formula	system	theory	remark	result
the aqueous oxidation of the Si-Sb bond of SiF3-SbH2 (a cluster model of antimony-doped silicon) by H2O2	3 further explicit waters, etchant at 1 mol/L, multistep oxidation	ωB97M-V/SMD//B3LYP-D4	this method missed its lab check	electronic energy of the entrance-channel complex relative to the separated-reactant asymptote -22.3 kJ mol⁻¹; electronic energy of TS1 (Si–O bond formation and H transfer) relative to the separated reactants -14.4 kJ mol⁻¹; electronic energy change on forming the intermediate adduct from the isolated reactants -21.8 kJ mol⁻¹; electronic energy of transition state 2 with respect to the isolated reactants, Sb-O formation, Si-Sb cleavage, O-O cleavage and H transfer 7.1 kJ mol⁻¹; electronic energy of the post-reactive complex measured from the reactants at infinite separation -482.8 kJ mol⁻¹
Si–N bond cleavage by aqueous HF2⁻ in the silicon nitride cluster model SiF3-NHSiH3	1 explicit waters beyond the reactants, c(etchant) = 1 mol/L, associative	ωB97M-V/SMD//B3LYP-D4	this method missed its lab check; with so few waters the separated reactants lie too high, so the etchant seems too reactive	electronic energy of the entrance-channel complex relative to the separated-reactant asymptote -26.1 kJ mol⁻¹; electronic energy of the first intermediate (adduct) relative to the separated reactants -88.5 kJ mol⁻¹; electronic energy of the second transition state relative to the separated reactants (Si-O forms and 2 H transfers) -57.2 kJ/mol; relative electronic energy of the second intermediate (adduct, separated reactants set to zero) -128.8 kJ mol⁻¹; third-step (Si–N bond scission) transition-state electronic energy relative to the reactants at infinite separation -88.0 kJ mol⁻¹; electronic energy of the post-reactive complex measured from the reactants at infinite separation -145.0 kJ mol⁻¹
Si–C bond cleavage by aqueous OH⁻ in the low-k organosilicate cluster model Si(CH3)(OH)2-CH3	3 additional explicit water molecules, 1 M etchant, associative mechanism	ωB97M-V/SMD//B3LYP-D4	this method missed its lab check	electronic energy of the entrance-channel complex relative to the separated-reactant asymptote -61.0 kJ mol⁻¹; electronic energy of TS1 (Si–O bond formation) relative to the isolated reactants -7.0 kJ mol⁻¹; electronic energy change on forming the intermediate adduct from the isolated reactants -26.8 kJ mol⁻¹; ΔE(TS2, Si–C cleavage + H transfer) vs. separated reactants 65.5 kJ mol⁻¹; electronic energy of the post-reactive complex measured from the reactants at infinite separation -154.9 kJ mol⁻¹
NH3-promoted hydrolytic cleavage of the Si–N bond of Si(OSiH3)(NH2)2-NHSiH3 (a cluster representing silicon oxynitride) in water	3 additional explicit water molecules, 1 M etchant, associative mechanism	ωB97M-V/SMD//B3LYP-D4	this method missed its lab check	electronic energy of the entrance-channel complex relative to the separated-reactant asymptote -46.4 kJ mol⁻¹; electronic energy of TS1 (Si–O bond formation) relative to the isolated reactants -21.7 kJ mol⁻¹; electronic energy of the first intermediate (adduct) relative to the separated reactants -28.3 kJ mol⁻¹; TS2 electronic energy (H transfer, vs. free reactants) -24.1 kJ mol⁻¹; relative electronic energy of the second intermediate (adduct, separated reactants set to zero) -40.6 kJ mol⁻¹; ΔE(TS3, H transfer) relative to isolated reactants -30.9 kJ mol⁻¹